Simulation summary

PdNiSi (P-62m) was studied in CHGNet 0.3.0 (machine-learned potential) (remark: doubtful: it relaxed to a cell whose proportions differ from the given one's by over 8%), where its volume equals 12.8 Å³/atom.

Within PET-MAD-S 1.6 (machine-learned potential), Sn4GeC3 (P-43m) is found to have a volume of 18.8 Å³/atom.

Rb2MgZnH6 (Fm-3m) was studied in PET-MAD-S 1.6 (machine-learned potential), where its volume equals 12.9 Å³/atom.

cubic sodium bismuthide was studied in r2SCAN, where its volume equals 27.5 Å³/atom.

Within PBE, CuPt-ordered In2AsSb (R3m) is found to have a volume of 33.0 Å³/atom.

SrLa2O4 (Cmcm) was studied in r2SCAN, where its volume equals 17.4 Å³/atom.

Au2Cu (P-3m1) was studied in PET-OMat-S (machine-learned potential), where its volume equals 16.1 Å³/atom.

ordered Cd0.75Zn0.25Te0.5Se0.5 (Cmm2) was studied in Stillinger-Weber (force field), where its volume equals 29.3 Å³/atom.